First-principles data

We ran Meep, on r2SCAN on LiY₃Se₄ [I4/mmm] (gap: HSE06, wavelength: 248, period: 100, width: 30, height: 150) and found that its WGP ER (λ = 248 nm) is 42.4 dB and its wire grid polarizer transmission (248 nm) is 41 %.
We ran Meep, on r2SCAN with the gap of HSE06 on Pt5P5HS5Cl2 [Cc] and found that its WGP ER (λ = 248 nm) is 58.1 dB and its wire grid polarizer transmission (248 nm) is 41 %.
When Bi₃Ti₃O₁₁ [Pn3̄] is calculated with Meep, on r2SCAN, the WGP ER (λ = 248 nm) is 39.1 dB and the wire grid polarizer transmission (248 nm) is 43 %.
When CaCu3Ti4O12 [Im-3] (gap: own, wavelength: 248, period: 100, width: 30, height: 150) is calculated with Meep, on r2SCAN+U, the WGP ER (λ = 248 nm) is 24.6 dB and the wire grid polarizer transmission (248 nm) is 45 %.
We ran Meep, on r2SCAN+rVV10 with the gap of HSE06 on Li₄InGa₃Te₈ [P4̄] and found that its WGP ER (λ = 248 nm) is 62.0 dB and its wire grid polarizer transmission (248 nm) is 41 %.
We ran Meep, on r2SCAN on MnAl₄C₂ [C2/m] (gap: HSE06, wavelength: 248, period: 100, width: 30, height: 150) and found that its WGP ER (λ = 248 nm) is 28.0 dB and its wire grid polarizer transmission (248 nm) is 44 %.
We ran Meep, on r2SCAN with the gap of HSE06 on HfNb2ON4 [Cmc21] and found that its WGP ER (λ = 248 nm) is 41.3 dB and its wire grid polarizer transmission (248 nm) is 42 %.
We ran Meep, on r2SCAN with the gap of HSE06 on Li₅Ag₃Mg₄Ge₄Te₁₆ [P4̄] and found that its WGP ER (λ = 248 nm) is 59.4 dB and its wire grid polarizer transmission (248 nm) is 41 %.
When Sr2Ca2As2O [I4/mmm] is calculated with Meep, on r2SCAN with the gap of HSE06, the WGP ER (λ = 248 nm) is 27.6 dB and the wire grid polarizer transmission (248 nm) is 46 %.
We ran Meep, on r2SCAN+rVV10 with the gap of HSE06 on Na₂MgGeTe₄ [I4̄] and found that its WGP ER (λ = 248 nm) is 48.5 dB and its wire grid polarizer transmission (248 nm) is 42 %.
When KPbInMoO6 [R3] is calculated with Meep, on r2SCAN with the gap of HSE06, the WGP ER (λ = 248 nm) is 31.9 dB and the wire grid polarizer transmission (248 nm) is 44 %.
When Na2MgCd3Al2Te8 [P-4] (gap: G0W0, wavelength: 248, period: 100, width: 30, height: 150) is calculated with Meep, on r2SCAN with the gap of G0W0 from r2SCAN, the WGP ER (λ = 248 nm) is 39.3 dB and the wire grid polarizer transmission (248 nm) is 41 %.
We ran Meep, on r2SCAN on NaY₃Se₄ [R3̄m] and found that its WGP ER (λ = 248 nm) is 34.9 dB and its wire grid polarizer transmission (248 nm) is 44 %.
When Bi₃SbS₆ [Pc] is calculated with Meep, on r2SCAN+rVV10 with the gap of HSE06, the WGP ER (λ = 248 nm) is 32.0 dB and the wire grid polarizer transmission (248 nm) is 44 %.
We ran Meep, on r2SCAN on MgTaRu₂ [Fm3̄m] and found that its WGP ER (λ = 248 nm) is 30.3 dB and its wire grid polarizer transmission (248 nm) is 51 %.
When AgCuCo₂O₄ [R3̄m] is calculated with Meep, on r2SCAN+U with the gap of HSE06, the WGP ER (λ = 248 nm) is 49.6 dB and the wire grid polarizer transmission (248 nm) is 40 %.
When rutile (titanium(IV) oxide) is calculated with Meep, on r2SCAN+U with the gap of HSE06, the WGP ER (λ = 248 nm) is 44.0 dB and the wire grid polarizer transmission (248 nm) is 37 %.